| compound | case | theory | remark | result |
|---|---|---|---|---|
| a-Al2O3 with an OH site density of 7.2 sites/nm² | diethylzinc adsorbed on a full inhibitor layer of aniline (bound by aniline + OH* → C6H6N* + H2O; 4.5 per nm²), simulation cell cross-section 1.11 nm² | r²SCAN+rVV10 | not checked against measurements; one patch of a glass that a learned potential made; the slab has a lower form | E_ads of the molecule (negative = bound) -0.50 eV |
| bare Pt(111) | reaction HfCl4 → HfCl3* + Cl* at a full inhibitor layer of butylphosphonic acid (bound by BuPO3H2 → PC4H10O3* + ½ H2; 4.8 per nm²), 1.67 nm² cell | r²SCAN+rVV10 | not checked against measurements; from a constrained structure, not a true saddle; the inhibitors move aside, over an unknown barrier | apparent activation energy relative to the separated reactants 1.05 eV; energy barrier with respect to the adsorbed state 2.02 eV; change in transition-state energy on inhibition, inhibited minus uninhibited, most favourable site on each surface 2.73 eV |
| bare TiN(100) slab | reaction [C2H5S]* + Ru(tmm)(CO)3 → [C2H5S]Ru(tmm)(CO)2* + CO (Ru(tmm)(CO)3 = tricarbonyl(trimethylenemethane)ruthenium) at a full inhibitor layer of diethyl disulfide (bound by Et2S2 → 2 C2H5S*; 2.8 per nm²), less one molecule per cell,, surface cell area 1.78 nm², p = 10 Pa | transition-state theory on r²SCAN+rVV10 | not checked against measurements; a higher saddle may lie on the way; from a constrained structure, not a true saddle; other bonds change too; with estimated vibrations | log10 of the rate constant of the reverse reaction in s⁻¹ at 250 °C -3.4 |
| W(110) surface covered by half a monolayer of oxygen on triply coordinated sites in a (2×1) pattern | reaction Mo(CO)6 → Mo(CO)5* + CO*, simulation cell cross-section 1.13 nm² | optB88-vdW//r²SCAN+rVV10 | r2SCAN+rVV10 missed its lab check on barriers; a bond of the adsorbed molecule is much longer than in the gas | energy barrier with respect to the adsorbed state 0.30 eV |
| bare TaN(100), cubic phase, distorted | reaction Ru(EtCp)(NC4H4) → Ru(EtCp)* + NC4H4* (Ru(EtCp)(NC4H4) = (ethylcyclopentadienyl)(pyrrolyl)ruthenium), simulation cell cross-section 1.54 nm² | RPBE//r²SCAN+rVV10 | r2SCAN+rVV10 missed its lab check on barriers; a higher saddle may lie on the way; a structure isn't fully relaxed; its electronic state is in doubt; the ideal slab's distortion is peculiar to this cell | apparent activation energy relative to the separated reactants -0.37 eV |
| β-Si3N4(0001) with 6.0 OH and 6.0 NH per nm², carrying the product of O-H* + Ru(acac)2(CO)2 → O-Ru(acac)(CO)2* + Hacac | reaction Ru(acac)(CO)2* + H2 → RuH(CO)2* + Hacac, surface cell area 1.50 nm², p = 10 Pa | transition-state theory on optB88-vdW//r²SCAN+rVV10 | not checked against measurements; the precursor's own reaction is doubtful; the slab has a lower form | Arrhenius activation energy referenced to the adsorbed state at 250 °C 0.74 eV; log10 of the forward rate constant from the adsorbed state (s⁻¹) at 250 °C 5.6; log10 of the rate constant of the reverse reaction in s⁻¹ at 250 °C 4.1; Arrhenius activation energy for desorption of the gaseous product at 250 °C 1.31 eV; 250 °C desorption rate constant of the gaseous product, as log10(k/s⁻¹) 5.3; decadic logarithm of the reaction probability per incident molecule at 250 °C -7.9 |
| model ruthenium native oxide, disordered RuO2 on Ru(0001), OH density 3.8 per nm² | reaction [C6H5N]H* + Ru(EtCp)2 → [C6H5N]Ru(EtCp)* + EtCpH (Ru(EtCp)2 = bis(ethylcyclopentadienyl)ruthenium) at a full inhibitor layer of aniline (bound by aniline + OH* → C6H6N* + H2O; 3.8 per nm²), less one molecule per cell,, simulation cell cross-section 1.57 nm² | r²SCAN+rVV10 | not checked against measurements; its electronic state is in doubt; one patch of a glass that a learned potential made | adsorbed-product state energy with respect to the isolated reactants 1.01 eV; E(separated products) − E(separated reactants) 0.93 eV |
| a-SiO2 with an OH site density of 4.1 sites/nm² | reaction AlHMe2 → AlC2H6* + H* (AlHMe2 = hydridodimethylaluminium) at a full inhibitor layer of (dimethylamino)trimethylsilane (bound by SiMe3(NMe2) + H* → SiC3H9* + C2H7N; 2.8 per nm²), less one molecule per cell,, surface cell area 1.45 nm², p = 10 Pa | transition-state theory on r²SCAN+rVV10 | not checked against measurements; one patch of a glass that a learned potential made; the product can fall back, so it assumes a further step that takes 1 s; the slab has a lower form; with estimated vibrations | log10 of the net turnover frequency in s⁻¹ at 150 °C, neglecting competing reactions -0.3; log10 of the net turnover frequency in s⁻¹ at 250 °C, neglecting competing reactions -1.7; log10 of the net turnover frequency in s⁻¹ at 350 °C, neglecting competing reactions -3.7 |
| bare C54-TiSi2(001) | reaction Ru(PhEt)(Et-chd) → C16H21Ru* + H* (by C-H scission, with further changes of bonds; Ru(PhEt)(Et-chd) = (1-ethyl-1,4-cyclohexadiene)(ethylbenzene)ruthenium), 1.57 nm² cell, gas at 10 Pa | transition-state theory on rev-vdW-DF2//r²SCAN+rVV10 | this method missed its lab check on sticking probabilities; a lower path may exist; crowded by its periodic images; other bonds change too; the slab has a lower form | log10 of the rate constant of the reverse reaction in s⁻¹ at 250 °C 10.9; decadic logarithm of the reaction probability per incident molecule at 250 °C 0.0 |
| bare (0001) face of ruthenium | tricarbonyl(trimethylenemethane)ruthenium adsorbed on a full inhibitor layer of phenylphosphonic acid (bound by PhPO3H2 → PC6H6O3* + ½ H2; 1.9 per nm²), surface cell area 1.57 nm², p = 10 Pa | transition-state theory on rev-vdW-DF2//r²SCAN+rVV10 | not checked against measurements; with estimated vibrations | log10 of the fractional coverage of physisorbed or chemisorbed intact molecules in equilibrium with the gas at 250 °C, not counting reactions -9.2 |
| HfO2(-111) (monoclinic, hydroxylated, terminal OH 2.3/nm², bridging OH 2.3/nm²) | reaction BuSH → SBu* + H* (by S-H scission; BuSH = butanethiol), simulation cell cross-section 1.31 nm² | r²SCAN+rVV10 | - | newly formed H-O bond length in the product 1.06 angstrom; newly formed S-Hf bond length in the product 2.68 angstrom |
| bare (111) face of copper | reaction AlCl3 → AlCl2* + Cl* at a full inhibitor layer of aniline (bound by aniline → C6H6N* + ½ H2; 5.4 per nm²), simulation cell cross-section 1.48 nm² | optB88-vdW//r²SCAN+rVV10 | not checked against measurements; includes a rearrangement of the surface | adsorbed-product state energy with respect to the isolated reactants -0.58 eV |
| amorphous Ta2O5 with 4.7 OH/nm² after Ru(chd)(CO)3 → Ru(chd)(CO)2* + CO | reaction Ru(chd)(CO)2* + H2 → Ru(chd)(CO)(H2)* + CO, surface cell area 1.27 nm², p = 10 Pa | transition-state theory on r²SCAN+rVV10 | not checked against measurements; one patch of a glass that a learned potential made; the ligand could probably leave far faster unaided; the precursor's own reaction is doubtful; the slab has a lower form; with estimated vibrations | log₁₀ of the Arrhenius prefactor for the surface reaction starting from the adsorbed state, in s⁻¹, at 250 °C 11.5; log10 of the forward rate constant from the adsorbed state (s⁻¹) at 250 °C -5.6 |
| Cu2O(100) with 5.6 bridging OH per nm² (a model of copper's native oxide), carrying the product of O-H* + Mo(NtBu)2(NMe2)2 → O-Mo(NtBu)2(NMe2)* + HNMe2 | reaction Mo(NtBu)2(NMe2)* + H2 → MoH(NtBu)(NHtBu)(NMe2)*, simulation cell cross-section 1.43 nm² | HSE06-D3(BJ)//r²SCAN+rVV10 | not checked against measurements; a higher saddle may lie on the way | energy barrier with respect to the adsorbed state 1.01 eV; apparent activation energy relative to the separated reactants 0.89 eV |
| hydroxylated wurtzite ZnO(0001), with 5.6 bridging OH per nm² | reaction MoO2Cl2 → MoO2Cl* + Cl* at a full inhibitor layer of (dimethylamino)trimethylsilane (bound by SiMe3(NMe2) + H* → SiC3H9* + C2H7N; 2.8 per nm²), less one molecule per cell,, 1.44 nm² cell | r²SCAN+rVV10 | the polar slab has an unscreened field | Mo–O distance between the reacting atoms in the transition state 2.14 angstrom; Cl–Zn distance between the reacting atoms in the transition state 3.15 angstrom; Mo–Cl distance between the reacting atoms in the transition state 3.44 angstrom; O–Zn distance between the reacting atoms in the transition state 2.01 angstrom |
| model native oxide of Mo: a-MoO3, 4.1 OH nm⁻² | HfCl4 adsorbed on a full inhibitor layer of pyridine (bound by pyridine → C5H4N* + H*; 2.0 per nm²), simulation cell cross-section 1.46 nm² | r²SCAN+rVV10 | not checked against measurements; its electronic state is in doubt; one patch of a glass that a learned potential made | E_ads of the molecule (negative = bound) -2.01 eV |
| 4H-SiC(0001) with 1 ML of OH (one atop each surface Si) | reaction O-H* + RuCp2 → O-Ru(C5H5)* + CpH (RuCp2 = bis(cyclopentadienyl)ruthenium), simulation cell cross-section 0.98 nm² | r²SCAN+rVV10 | on the hexagonally stacked one of this polytype's two terraces | newly formed Ru-O bond length in the product 2.10 angstrom |
| amorphous WO3 with 4.1 × 10¹⁴ OH/cm² (model of W native oxide) | reaction C2H5O* + H2O → EtOH + OH* at a full inhibitor layer of ethanol (bound by EtOH + OH* → C2H5O* + H2O; 3.4 per nm²), surface cell area 1.46 nm², p = 10 Pa | transition-state theory on HSE06-D3(BJ)//r²SCAN+rVV10 | r2SCAN+rVV10 missed its lab check on layers' densities and losses; a lower path may exist; one patch of a glass that a learned potential made | Arrhenius activation energy referenced to the adsorbed state at 250 °C 1.66 eV; log10 of the forward rate constant from the adsorbed state (s⁻¹) at 250 °C -0.8; log10 of the rate constant of the reverse reaction in s⁻¹ at 250 °C 10.1; decadic logarithm of the reaction probability per incident molecule at 250 °C -13.7 |
| bare Co(0001) | reaction CoCp2 → C10H9Co* + H* (by C-H scission; CoCp2 = bis(cyclopentadienyl)cobalt) at a full inhibitor layer of acetic acid (bound by AcOH → C2H3O2* + ½ H2; 6.8 per nm²), 1.47 nm² cell | rev-vdW-DF2//r²SCAN+rVV10 | not checked against measurements; an unconfirmed saddle; its electronic state is in doubt; the inhibitors move aside, over an unknown barrier | apparent activation energy relative to the separated reactants 2.33 eV; energy barrier with respect to the adsorbed state 2.61 eV; change in transition-state energy on inhibition, inhibited minus uninhibited, most favourable site on each surface 3.38 eV |
| bare (110) face of molybdenum | inhibitor layer of benzenethiol (bound by PhSH → C6H5S* + ½ H2), 1.54 nm² supercell, coverage of 0.7 molecules/nm² | r²SCAN+rVV10 | - | fraction of the surface shadowed by the molecules' van der Waals spheres 0.27; largest opening diameter 8.1 angstrom; mean top-atom height of the adsorbed molecules above the surface 2.8 angstrom |
| AlN(0001), with NH2 on three in four of the top Al atoms and NH3 on the rest, carrying the product of N-H* + Ru(EtCp)(dmpd) → N-Ru(EtCp)* + Hdmpd | reaction Ru(EtCp)* + H2 → RuH* + EtCpH, 1.00 nm² cell, gas at 10 Pa | transition-state theory on HSE06-D3(BJ)//r²SCAN+rVV10 | not checked against measurements; a lower path may exist; a structure isn't fully relaxed; the polar slab has an unscreened field; the precursor's own reaction is doubtful; the saddle covers only part of the step; the saddle may be that of another motion | Arrhenius activation energy referenced to the adsorbed state at 250 °C 2.10 eV; log10 of the forward rate constant from the adsorbed state (s⁻¹) at 250 °C -8.4; log10 of the rate constant of the reverse reaction in s⁻¹ at 250 °C 5.6; log10 of the forward rate per site in s⁻¹ at 250 °C, ignoring the reverse reaction -14.7 |
| OH-terminated hexagonal La2O3(0001) at a coverage of 10.0 OH nm⁻² | Mo(CO)6 adsorbed, simulation cell cross-section 1.20 nm² | HSE06-D3(BJ)//r²SCAN+rVV10 | not checked against measurements; a lower, reacted state exists; the slab has a lower form; the surface has many forms, and lower ones may exist | E_ads of the molecule (negative = bound) -0.71 eV |